Simulation summary

At the ωB97M-V//ωB97X-D3(BJ) level, the gas-phase dissociative ionization e⁻ + SnMe3(SMe) → SnMe3⁺ + SMe + 2 e⁻ (remark: not checked against measurements) shows an E_th (thermochemical, 0 K) of 9.38 eV. At the optB88-vdW//rev-vdW-DF2 level, CHC* on Cu(111) (remark: the same calculation in rev-vdW-DF2 missed its lab check) shows an E_form using CH4 gas and H2 gas as references of 3.90 eV. According to optB88-vdW//rev-vdW-DF2, c-[C(CHC)CCCHCH]* → CCHCHC(C)CHC* on Ir(111) (remark: the same calculation in rev-vdW-DF2 missed its lab check; the saddle has no imaginary mode on a rigid slab; DFT didn't follow the whole path) has an activation energy from the adsorbed reactant of 0.26 eV. At the r2SCAN ΔSCF on r2SCAN+rVV10 geometries level, a surface Ga atom (bonded to 3 As and S; 1.5 Å below the surface's top heavy atom; one of 8 alike) of GaAs(100)-(2×2), ending in As-S pairs (remark: its lab check passed, but had no case like this) shows a Ga 2p3/2 binding energy shift relative to the substrate peak of 0.18 eV, a ΔBE_initial(Ga 2p3/2) vs. substrate peak of -0.01 eV and a core-hole screening contribution to the Ga 2p3/2 BE shift relative to the substrate signal of 0.19 eV. According to DFT-HSE06, a Si dangling bond (backed by two N and one O) near the interface of Si2N2O on Si(001) (3.4 Å into the amorphous Si2N2O from interface 2, total charge +1, reaction: Si-H + H on an anion → bare Si + H2) (remark: one path at one site in one model; the bonds that change differ from those named; not checked against measurements) has an activation energy of the reverse reaction of 0.74 eV. At the r2SCAN+rVV10 level, an unsupported (011) nanosheet comprising 4 cationic layers of orthorhombic Pca21-Hf0.5Zr0.5O2 (polar c axis, alternating Hf/Zr planes, 1 × (F⁻ added to the positive face, O → F on the negative face) per 37 Å² surface cell) (remark: not checked against measurements) shows a mean bond length in cation plane 1 from the P+ surface of 2.076 Å, a mean bond length in cation plane 2 from the P+ surface of 2.130 Å, a mean bond length in cation plane 3 from the P+ surface of 2.137 Å and a mean bond length in cation plane 4 from the P+ surface of 2.076 Å. According to scalar-relativistic r2SCAN, a single gas-phase pair of neutral N and As atoms (best candidate found for the electronic ground state) has an ε_HOMO(R = 1.5 Å) of -7.61 eV. According to harmonic transition-state theory on optB88-vdW//rev-vdW-DF2, the loss of one Cl atom from adsorbed SiH2Cl2 to the Rh(211) surface, leaving SiH2Cl* and Cl* (remark: the same calculation in rev-vdW-DF2 missed its lab check on barriers; a bond is so stretched that an adsorbate may be little more than its pieces; it probably has a faster way to split; the saddle is mainly another motion than the bond's breaking; further bonds break past the saddle) has a base-10 logarithm of the per-site reverse rate constant in s⁻¹ at 300 °C and unit coverages of -6.2. At the r2SCAN+rVV10 level, a t-HfO2 (001) slab in vacuum (P42/nmc, 6 cation layers) (indices w.r.t. 3.6×3.6×5.2 Å cell, 2×1 in-plane repeat, clean) (remark: not checked against measurements; it may have no barrier to the lower form; only metastable) shows an in-plane surface stress τ in the direction of the 10.08 Å cell vector (positive in tension) of 1.38 N/m, a surface stress τ transverse to the 10.08 Å unit-cell edge (τ > 0 tensile) of 1.38 N/m and an absolute value of the shear surface stress τ_xy with x parallel to the 10.08 Å lattice vector of 5.46 N/m. At the r2SCAN+rVV10 level, the reaction [C2H3O2]* + Ru(tmm)(CO)3 → [C2H3O2]Ru(tmm)(CO)2* + CO (Ru(tmm)(CO)3 = tricarbonyl(trimethylenemethane)ruthenium) at a full inhibitor layer of acetic acid (bound by AcOH → C2H3O2* + ½ H2; 7.6 per nm²) on bare Ru(0001) (1.57 nm² cell) (remark: an unconfirmed saddle) shows a Bader net atomic charge of the reacting O at the saddle point of -1.24 e, a Bader net atomic charge of the reacting Ru at the saddle point of 0.92 e and a Bader net atomic charge of the reacting C at the saddle point of 1.13 e. At the transition-state theory on r2SCAN+rVV10 (no better than guessing on published processes) level, the initial uptake of (cyclopentadienyl)tris(dimethylamido)hafnium after the inhibitor pivalic acid (100 Pa; a layer with a one-molecule gap in each cell wherever it stays) on clean copper (111) versus OH-terminated amorphous SiO2 (4.1 OH/nm²) (precursor partial pressure 10 Pa) (remark: this method missed its lab check on sticking probabilities; first steps on ideal surfaces, not a film's selectivity; one patch of a glass that a learned potential made; the slab has a lower form; this approach missed its lab check on selectivity; uptake on Cu(111) is rough; uptake on SiO2 is rough) shows a log10 of the uptake rate ratio of Cu(111) to SiO2 at 150 °C of 0.5 and a log10 of the uptake rate ratio of Cu(111) to SiO2 at 250 °C of 0.8. At the DFT-PBEsol level, rutile TiO2 with 1 Al for Ti and 1 Ta for Ti in 16 formula units (lowest arrangement found, stress-free, space group Fmmm, the ideal rutile cell's axes a ≤ b) (remark: the same calculation in r2SCAN+rVV10 missed its lab check; undoped rutile TiO2 comes out much too soft) shows a wavenumber of the soft transverse optical phonon polarised along a of 49 cm-1, a soft TO mode frequency for E ∥ b of 49 cm-1, a c-axis soft-mode frequency of 52 cm-1, an a-axis soft-mode contribution normalized to the a-axis ionic dielectric constant of 0.20, a fractional soft-mode contribution to ε_ion along b of 0.20 and a soft-mode fraction of the ionic dielectric constant along c of 0.53.